{"compound": "H-transfer step from adsorbed NH2N to the Cu(111) surface, NH2N* → NHN* + H*", "method": "rev-vdW-DF2", "remark": "not checked against measurements", "reaction energy (each species adsorbed separately) [eV]": 0.49}